Crystal & Functional & Remark & Result \\
\hline
cubic SrO(100) on top of monoclinic BiVO$_{4}$(010) & r²SCAN+rVV10 & - & work of separation 0.927 J m⁻²; closest atomic contact across the interface 2.38 Å; interface dipole (ID) -3.11 eV \\
fluorite CaF$_{2}$(110) on top of cubic CsF(100) & r²SCAN+rVV10 & - & work of separation 0.494 J m⁻²; closest atomic contact across the interface 2.26 Å; interface dipole (ID) 1.30 eV \\
cubic CdTe(111)B on top of hexagonal WS$_{2}$(0001) & r²SCAN+rVV10 & - & work of separation 0.200 J m⁻²; closest atomic contact across the interface 3.70 Å; interface dipole (ID) -0.0597 eV \\
cubic Cs$_{2}$SnCl$_{6}$(111)/cubic Cs$_{2}$TeCl$_{6}$(111) junction & r²SCAN+rVV10 with HSE06 band edges & - & valence band offset ΔE$_{v}$ (positive if lower in Cs$_{2}$TeCl$_{6}$) -1.30 eV; conduction band offset ΔE$_{c}$ (positive if lower in Cs$_{2}$TeCl$_{6}$) -0.574 eV \\
HfSi$_{2}$/InGaAs$_{2}$(001) stack & r2SCAN & - & interface energy E$_{int}$ 0.158 J m⁻² \\
MoSi2-type TaNi$_{2}$(001) on top of hexagonal AlN(10$\bar{1}$0) & r²SCAN+rVV10 & - & closest atomic contact across the interface 1.90 Å; interface dipole (ID) 0.999 eV \\
Fm-3m Au(110) on Fm-3m Na2Te(110), fit 4 & r²SCAN+rVV10 with HSE06 band edges & this method failed a lab check: a barrier's change between two metals on one substrate & n-type Schottky barrier height 0.977 eV; p-type Schottky barrier height 1.74 eV \\
body-centered tetragonal In(001) on top of cubic RbI(100) & r²SCAN+rVV10 & this method failed a lab check: work of separation & work of separation 0.308 J m⁻² \\
junction between GaAsP (31.25% P) and ZnSe, (110) orientation, at the in-plane lattice constant of Ge & HSE06 + SOC & - & valence band offset ΔE$_{v}$ (positive if lower in ZnSe) 0.847 eV; calculated energy gap of GaAs$_{0.6875}$P$_{0.3125}$ 1.51 eV; calculated energy gap of ZnSe 2.32 eV \\
tetragonal HgI$_{2}$(001)/orthorhombic LaOS(201) junction & r²SCAN+rVV10 with HSE06 band edges & - & valence band offset ΔE$_{v}$ (positive if lower in LaOS) -1.38 eV; conduction band offset ΔE$_{c}$ (positive if lower in LaOS) -2.12 eV \\
Fm-3m K2O(111) on I41/amd BaCu2O2(100) & r²SCAN+rVV10 & - & work of separation 0.738 J m⁻²; closest atomic contact across the interface 1.78 Å; interface dipole (ID) -1.74 eV \\
rock-salt MgO(100)/zinc-blende BeTe(110) junction & r²SCAN+rVV10 with HSE06 band edges & - & valence band offset ΔE$_{v}$ (positive if lower in BeTe) -0.724 eV; conduction band offset ΔE$_{c}$ (positive if lower in BeTe) 3.59 eV \\